First-principles data

Compound	Space group	System	Theory	Remark	Result
CaP3	C2/m	-	sX-LDA	-	calculated E_gap 0.62 eV
CsTaOCl4	C2	-	r²SCAN	-	average volume per atom 27.1 Å3/atom
LiAgO2	C2/m	-	PBEsol+D3	-	average volume per atom 10.5 Å3/atom
3R-MoS2	R3m	+2% uniaxial strain along [0001]	HSE06+D3(BJ)	-	calculated minimum vertical band gap 2.189 eV
MoPd2	Immm	on the lattice of TiPd2	HISS	-	calculated E_gap 0.00 eV
Cu2Ga2STe3	C2	-	PET-MAD-S 1.6 (machine-learned potential)	-	Hill-averaged shear modulus G_H 26.77 GPa; VRH-averaged elastic modulus E 69.51 GPa; highest Gamma-point phonon wavenumber of the calculated cell 290.5 cm⁻¹; polycrystalline Poisson's ratio ν (Hill average) 0.298; longitudinal sound velocity v_l (polycrystalline) 4.052 km/s; S-wave velocity of the polycrystalline material 2.174 km/s
NbWSi2C4	P3m1	-	r²SCAN	without LO-TO splitting	top zone-centre optical mode 819 cm⁻¹
W2Ru2CN	Pm	-	vdW-DF2	-	formation enthalpy 0.17 eV per atom